crystal; symmetry; theory; remark; calculated energy band gap [eV]; experiment
Li₂Mg₃₀Zn₈O₃₉; Pmm2, #25; r2SCAN; -; 0.2; -
Dy3CdO2(BH4)2Br4F; P3; r2SCAN+rVV10; 4f levels left out; 4.0; -
Ca7La16Sn8GeO48; R3; HSE06; -; 4.2; -
MgCd2ZnTe4; I-4; HSE06; -; 2.1; -
tetragonal zircon BiVO₄; I4₁/amd, #141; HSE06; -; 3.7; -
HgTiTeO₆; Pna2₁, #33; HSE06; -; 3.4; -
MgMoS4; C2/m; HSE06; -; 1.6; -
Rb2CaSnO4; I-4; HSE06; -; 4.3; -
ordered Ga₀.₅Al₀.₅N; Pmc2₁, #26; r2SCAN+rVV10; -; 3.6; -
Al₃Si₂AsS₂; P3m1, #156; HSE06; -; 1.3; -
LaCoO3; R-3c; HSE06; -; 2.7; band gap 0.3 eV
Al₂SiS₂; P3̄m1, #164; QSGW; -; 1.9; -
TlMo₃Te₃; P6₃/m, #176; r2SCAN+rVV10; -; 0.0; -
CdAl₃SnAs₅; C222, #21; r2SCAN+rVV10; -; 0.5; -
Mg₂SnSe₄; P2/m, #10; HSE06; -; 1.0; -
ordered Ga₀.₄Al₀.₆Sb; Imm2, #44; DD-r2SCANH with spin-orbit coupling; -; 1.3; -